compound, symmetry, theory, result
ordered Rb2Sn0.5Si0.5Te3, "P1, no. 1", r2SCAN+rVV10, E_f -0.81 eV/atom
BeMoN2, "P6_3mc, no. 186", DFT (r2SCAN), E above hull 49 meV atom⁻¹; E_coh per atom 5.62 eV/atom; theoretical density 6.18 g/cm3